Computed values

compound  system  theory  remark  lower bound on the orders of magnitude by which uptake is faster on Cu(111) than on HfO2 at 250 °C  lower bound on the orders of magnitude by which uptake is faster on Cu(111) than on HfO2 at 350 °C  upper bound of log_10(r_Cu(111)/r_HfO2), r = uptake rate, at 250 °C  upper bound of log_10(r_Cu(111)/r_HfO2), r = uptake rate, at 350 °C
bare Cu(111) vs. a-HfO2 (6.7 OH/nm²)  initial uptake of (cyclopentadienyl)tris(dimethylamido)hafnium after the inhibitor acetylacetone (enol) (100 Pa; a full layer wherever it stays), precursor at 10 Pa  transition-state theory on r2SCAN+rVV10 (no better than guessing on published processes)  this method missed its lab check on sticking probabilities; first steps on ideal surfaces, not a film's selectivity; one patch of a glass that a learned potential made; the limits are for a further step that takes 1 s or no time; this approach missed its lab check on selectivity; uptake on Cu(111) is rough; uptake on HfO2 is rough  13.2  11.8  14.8  13.2